Simulation summary

Calculations on Cr(110) bonded to Hf-terminated SrHfO₃(010) (orthorhombic perovskite type) with r2SCAN+rVV10 with HSE06 band edges yield a Schottky barrier Φ_n of 1.90 eV.

Calculations on a film of tetragonal TiAl₃(001) on cubic SrO(100), fit 2 with r2SCAN+rVV10 with HSE06 band edges (remark: this method failed a lab check: a barrier's change between two metals on one substrate) yield a Schottky barrier Φ_n of 0.346 eV and a Schottky barrier Φ_p of 4.43 eV.

With r2SCAN+rVV10 with HSE06 band edges, we obtain for P-3m1 HfTe2(0001) on P-4m2 InGaAs2(112) [zincblende (110)] (remark: this method failed a lab check: a barrier's change between two metals on one substrate) a Schottky barrier Φ_n of 0.315 eV and a Schottky barrier Φ_p of 0.244 eV.

Calculations on a film of orthorhombic Co₂Si(101) on tetragonal ScVO₄(101) with r2SCAN+rVV10 with HSE06 band edges (remark: this method failed a lab check: a barrier's change between two metals on one substrate) yield a Schottky barrier Φ_n of 0.420 eV and a Schottky barrier Φ_p of 3.72 eV.

Calculations on a film of hexagonal Nb₂AlC(0001) on cubic KMgF₃(100) with r2SCAN+rVV10 with HSE06 band edges (remark: this method failed a lab check: a barrier's change between two metals on one substrate) yield a Schottky barrier Φ_n of 2.81 eV and a Schottky barrier Φ_p of 6.99 eV.

With r2SCAN+rVV10 with HSE06 band edges, we obtain for a film of cubic Fe(110) on tetragonal AlGaAs₂(100) [zincblende (110)] (remark: this method failed a lab check: a barrier's change between two metals on one substrate) a Schottky barrier Φ_n of 0.736 eV and a Schottky barrier Φ_p of 1.01 eV.

Calculations on 1L MoSSe (S side down)/Cr(110) with r2SCAN+rVV10 with HSE06 band edges (remark: the sheet didn't stay whole; this method failed a lab check: a barrier's change between two contacts, against spectra) yield a Schottky barrier Φ_n of 0.740 eV and a Schottky barrier Φ_p of 1.21 eV.

With r2SCAN+rVV10 with HSE06 band edges, we obtain for a film of cubic YPd₃(100) on orthorhombic Sr₂GeSe₄(010) (remark: this method failed a lab check: a barrier's change between two metals on one substrate) a Schottky barrier Φ_n of 0.775 eV and a Schottky barrier Φ_p of 1.86 eV.

Calculations on a film of cubic YSb(100) on rhombohedral KNO₃(112̄0) with r2SCAN+rVV10 with HSE06 band edges (remark: this method failed a lab check: a barrier's change between two metals on one substrate) yield a Schottky barrier Φ_n of 0.496 eV and a Schottky barrier Φ_p of 4.56 eV.

With r2SCAN+rVV10 with HSE06 band edges, we obtain for monolayer MoSe2 on Bi(0001) (remark: this method failed a lab check: a barrier's change between two contacts, against spectra) a Schottky barrier Φ_n of 0.272 eV and a Schottky barrier Φ_p of 1.53 eV.

Calculations on 1L ZrNCl/W(110) with r2SCAN+rVV10 with HSE06 band edges (remark: this method failed a lab check: a barrier's change between two contacts, against spectra) yield a Schottky barrier Φ_n of 0.0938 eV and a Schottky barrier Φ_p of 2.79 eV.

With r2SCAN+rVV10 with HSE06 band edges, we obtain for a film of tetragonal Nb₃Si₂(100) on rhombohedral LaCuO₂(112̄0) (remark: this method failed a lab check: a barrier's change between two metals on one substrate) a Schottky barrier Φ_n of 0.844 eV and a Schottky barrier Φ_p of 2.97 eV.